Simulation summary

a-HfO$_{2}$, initial OH density 6.7 nm⁻², OH → Br exchange 0.8 nm⁻² (simulation cell with a 1.20 nm² cross-section parallel to the surface) was studied in r²SCAN+rVV10 (remark: from a provisional projection; one patch of a glass that a learned potential made), where its mean Br-Hf ICOHP for added Br bonded to 1 Hf equals -3.69 eV and its avg. Br-Hf bond order from ICOBI, added Br on 1 Hf equals 0.64.